CuInP2S6-type monolayer of CuBiP2S6, relaxed from a polar start, dipole pointing up
functional: r2SCAN+rVV10
remark: this method missed its lab check
z_cation − z_mid: 1.355 angstrom

a CuInP2S6-type monolayer of CuInP2Se6, at +2% biaxial strain, relaxed from a polar start, dipole pointing up
functional: DFT-LDA
remark: the same calculation in r2SCAN+rVV10 missed its lab check
z_cation − z_mid: 1.300 angstrom

a CuInP2S6-type monolayer of AgSbP2S6, relaxed from a polar start
functional: r2SCAN meta-GGA
remark: the same calculation in r2SCAN+rVV10 missed its lab check; it has no polar well
z_cation − z_mid: 0.003 angstrom